Simulation summary

HSE06 gives a neutral vacant Al site ($\mathrm{Va_{Al}}$) (site 2 of 6) in Al$_3$PSb$_2$ [#156] (36-atom supercell) a calculated widest gap near the Fermi level of 0.723 eV and a calculated gap between filled and empty levels of 0.000 eV. r2SCAN gives a neutral Ge-on-C antisite in SnSi4C2Ge3 [Cm] (30-atom cell, from the pure elements) a formation energy of -0.4 eV. HSE06 gives a (110) slab of InZnAuSc [#216] (7.0-Å-thick slab) (remark: doubtful) a density of states within about 0.2 eV of the Fermi level of 0.485 states/eV per atom. PBEsol gives a (10$\bar{1}$0) slab of TiTl$_2$LiCl$_6$ [#148] (6.0-Å-thick slab) a net magnetic moment of 0.1 μB/atom. r²SCAN+SOC gives a (100) slab of TiPSe [#71] (10.0-Å-thick slab) a work function of 4.9 eV. PET-OMat-S (machine-learned potential) gives a neutral vacant S site ($\mathrm{Va_{S}}$) (5-fold site) in Bi$_2$S$_3$ [#2] (30-atom cell, S-rich growth conditions) a formation energy of 1.8 eV. mBEEF predicts that a Nb-for-Pd substitution ($\mathrm{Nb_{Pd}}$) in A15 PdV$_3$ [#223] (1 of 8 replaced) has a density of states within about 0.4 eV of the Fermi level of 1.168 states/eV per atom. r2SCAN gives a Bi-for-Se substitution ($\mathrm{Bi_{Se}}$) (site 1 of 3) in ordered Mg$_{0.4}$Cd$_{0.6}$Se [#119] (1 of 25 replaced) a lattice constant a of 4.293 Å, a lattice constant c of 30.51 Å, a mean distance from the doped site to its 4 nearest neighbours of 2.843 Å and a change in volume per atom of 1.184 %. HSE06 predicts that Pb$_4$GeTe$_5$ [#79] has a calculated band gap of 1.3 eV. r²SCAN+rVV10 predicts that a neutral Br-on-Pd antisite in Tl2PdBr4 [P4/mmm] (28-atom cell, from the pure elements) has a formation energy of 1.6 eV. optB88-vdW predicts that a Br-for-Te substitution ($\mathrm{Br_{Te}}$) (site 2 of 2) in Pt$_3$Se$_4$Te$_2$ [#146] (1 of 8 replaced) has a density of states within about 0.4 eV of the Fermi level of 0.363 states/eV per atom. SOGGA gives the (11-20) surface of Cd2Zn3Se5 [R3m] (8.2 Å film) an ionization energy of 5.7 eV. SCAN+rVV10 gives a N-for-S substitution ($\mathrm{N_{S}}$) (site 1 of 2) in PtLa$_4$SeS$_2$ [#10] (1 of 8 replaced) a density of states within about 0.4 eV of the Fermi level of 0.639 states/eV per atom. r2SCAN predicts that a (010) slab of TiAs2-type HfSb$_2$ (11.2-Å-thick slab) has a surface energy of 0.9 J/m2. PET-OMAD-S (machine-learned potential) gives an Au-for-Cu substitution ($\mathrm{Au_{Cu}}$) (next to 6 Ag and 6 Cu) in Cu$_7$Ag$_2$ [#148] (1 of 28 replaced) a substitution energy of 0.0 eV. PBEsol gives a (110) slab of Al$_5$Ni$_2$CoRu$_2$ [#123] (6.2-Å-thick slab) a net magnetic moment of 0.0 μB/atom. r²SCAN+rVV10 predicts that a (100) slab of Ni$_2$ScB$_2$C [#139] (6.7-Å-thick slab) has a surface energy of 2.8 J/m2. DD-RSH-CAM predicts that neutral interstitial S ($\mathrm{S_{i}}$) in FeSeS [#14] (24-atom supercell) has a calculated widest gap near the Fermi level of 1.355 eV and a calculated gap between filled and empty levels of 1.355 eV. HSE06 gives a (100) slab of Cu$_3$Ge [#139] (3.7-Å-thick slab) a density of states within about 0.2 eV of the Fermi level of 0.265 states/eV per atom. BEEF-vdW predicts that a Pt-for-Pd substitution ($\mathrm{Pt_{Pd}}$) in In$_5$PdZr [#123] (1 of 4 replaced) has a density of states within about 0.4 eV of the Fermi level of 0.522 states/eV per atom. HISS predicts that a slab cut parallel to the (001) plane of BiLaO$_4$ (thickness ≈ 10 Å, indices referred to the ordered cell, S substituted for the outermost O) has an electron affinity of 5.3 eV. r²SCAN+rVV10 predicts that SrAu6Si [R-3m] has a density of states within about 0.2 eV of the Fermi level of 0.329 states/eV per atom. HSE06+D3 predicts that a freestanding sheet of ordered Zr$_{0.5}$Ti$_{0.5}$I$_2$ [#8] (1-layer) has a calculated smallest direct gap of 0.564 eV. PBEsol+DMFT gives a slab cut parallel to the (110) plane of Al$_2$CoFe (roughly 8 Å in thickness, outermost Co sites occupied by Ir) a largest lasting moment of a d shell in the paramagnet of 1.411 μB, a largest instantaneous moment of a d shell of 2.040 μB and a mass enhancement of the quasiparticles of 2.281. HSE06 gives a (100) slab of HgCd$_2$S$_2$Te [#44] (12.9-Å-thick slab) a calculated smallest direct gap of 1.871 eV. BEEF-vdW gives a sheet of PbSnS2 [P21/c] (1 layer) an electron affinity of 3.2 eV. HSE06 predicts that a neutral Cu-on-Pt antisite (11-fold site) in Pt5CuP [P4/mmm] (28-atom cell, from the pure elements) (remark: doubtful: it includes the strain energy of another functional's geometry) has a formation energy of 0.0 eV. PBEsol gives La8Pd2Se2SO3 [C2/m] a density of 7.190 g/cm³, a mean distance to the nearest neighbour of 2.732 Å, a lattice constant a of 13.90 Å, a lattice constant b of 7.814 Å, a lattice constant c of 8.127 Å and a β of the conventional cell of 125.2 °. HISS predicts that the (010) surface of SrAuSbSe3 [P21/m] (8.0 Å film) has a calculated smallest direct gap of 1.840 eV. PET-OMAD-S (machine-learned potential) gives a (010) slab of Hg$_3$SeTe$_2$ [#44] (13.6-Å-thick slab) a surface energy of 0.1 J/m2. r2SCAN predicts that Zr2Ga [P63/mmc] has a density of states within about 0.4 eV of the Fermi level of 0.877 states/eV per atom. PET-OMAD-S (machine-learned potential) gives neutral interstitial Sb ($\mathrm{Sb_{i}}$) in ZrHfCSb [#186] (32 atoms per supercell, pure elements as reference) a formation energy of 7.0 eV.